Simulation summary

We ran WC on ε1-Cu3Ge (Pmmn) (-1.5% uniaxial strain along [001]) and found that its density of states within about 0.2 eV of the Fermi level is 0.267 states/eV per atom.